compound, symmetry, functional, E_f [eV/atom], observed
trigonal Mg2Al2Si6C7O3, No. 164, r2SCAN+rVV10, -1.1, -
monoclinic Cu2O, No. 11, r2SCAN+U+rVV10, -0.5, Cu2O (α): formation enthalpy = -166.69 kJ/mol (298 K)
orthorhombic CaLuYO4, No. 62, r2SCAN, -3.6, -
monoclinic Cd4(OH)S3Br, No. 11, HSE06+D3, -0.8, -
orthorhombic K2UW2O10, No. 62, r2SCAN, -2.6, -
tetragonal Ba6Zr4O13, No. 123, r2SCAN, -3.4, -
tetragonal ZrSiBi, No. 129, r2SCAN+rVV10, -0.5, -
ZnTeO4, Pbcn, r2SCAN+rVV10, -1.3, -
triclinic Mg3Al4O9, No. 2, HSE06, -3.0, -
hexagonal K2Ca3Pt9P7, No. 174, r2SCAN+rVV10, -0.7, -
orthorhombic Ru3ZnGe2, No. 65, r2SCAN, -0.2, -
tetragonal SrCaTiO4, No. 129, r2SCAN, -3.3, -